Simulation summary

When the ZrTi3N4 (010) surface in C2/m, no. 12 (6.1 Å thick layer) is calculated with PBEsol, the near-Fermi-level density of states (DOS, window half-width ≈ 0.2 eV) is 0.486 states/eV per atom. When a free-standing 2D crystal of BiSbSe3 in R3m, no. 160 (3L) is calculated with PBE (remark: doubtful), the electron affinity (EA) is 5.10 eV. When HfZrO4 in Pmmn is calculated with PBEsol, the lattice constant a is 3.574 Å, the cell parameter along the b axis is 3.575 Å, the c lattice constant is 10.32 Å, the mass density is 8.403 g/cc, the mean nearest-neighbour (NN) spacing is 2.070 Å and the minimum atomic pair distance r_min is 2.067 Å. When the (010) surface of MoP2 in Cmc21 (11.1 Å film) is calculated with r2SCAN, the mean nearest-neighbour (NN) spacing is 2.265 Å, the vertical distance between the film's topmost and bottommost nuclei is 10.07 Å and the minimum atomic pair distance r_min is 2.141 Å.